Computed values

1. Lu2CoRu5B4 [Cmmm], -1% biaxial strain in the (010) plane: PBEsol DOS within ~0.4 eV of EF 0.630 states/eV per atom, E_strained − E_unstrained 3.198 meV/atom, average of the two in-plane principal stresses (tension taken as positive) -4.035 GPa